Calculations on the gas-phase dissociative electron attachment e⁻ + Ru(OMe)3 → Ru(OMe)2⁻ + OCH3 with CCSD(T)//ωB97X-D3(BJ) (remark: not checked against measurements) yield a reaction threshold energy from thermochemistry at 0 K of 1.35 eV.

Calculations on the gas-phase dissociative electron attachment e⁻ + Nb(SiMe3)F4 → NbF4 + SiMe3⁻ with ωB97M-V//ωB97X-D3(BJ) (remark: not checked against measurements) yield a reaction threshold energy from thermochemistry at 0 K of 1.12 eV.

With CCSD(T)//ωB97X-D3(BJ), we obtain for the gas-phase dissociative electron attachment e⁻ + P(NHMe)3 → P(NHMe)2⁻ + NHMe (remark: not checked against measurements) a reaction threshold energy from thermochemistry at 0 K of 2.73 eV.

Calculations on the gas-phase dissociative electron attachment e⁻ + ZrCl2(OiPr) → ZrCl2 + OiPr⁻ with CCSD(T)//ωB97X-D3(BJ) (remark: not checked against measurements) yield a reaction threshold energy from thermochemistry at 0 K of 3.71 eV.